Computed values

1. rhombohedral Bi2Se3 (R-3m), +1.6% biaxial strain in the (0001) plane, other dimensions held: PBEsol+D3(BJ) total energy per atom referenced to zero strain 5.055 meV atom⁻¹, direction-averaged in-plane stress σ_ip (positive for tension) 1.893 GPa
2. LiAgSe (P4/nmm), -1% biaxial strain in the (001) plane: GGA-PBEsol total energy per atom referenced to zero strain 1.176 meV atom⁻¹, direction-averaged in-plane stress σ_ip (positive for tension) -1.048 GPa